formula & space group & theory & result \\
\hline
Na3Ca2AuO6 & C2/m & r2SCAN shifted to the HSE06 gap & refractive index n (λ → ∞) 2.06; high-frequency dielectric constant ε$_{∞}$ 4.24; refractive index at 589 nm 2.16; long-wavelength birefringence 0.078; optical birefringence at 589 nm 0.098; Abbe number 13 \\
RuCr$_{2}$Se$_{4}$ & P-1 & r2SCAN shifted to the HSE06 gap & refractive index n (λ → ∞) 4.02; high-frequency dielectric constant ε$_{∞}$ 16.1; refractive index at 589 nm 3.75; long-wavelength birefringence 0.563; optical birefringence at 589 nm 0.460; photon energy hν at the 1 per micron onset of direct absorption 0.86 eV \\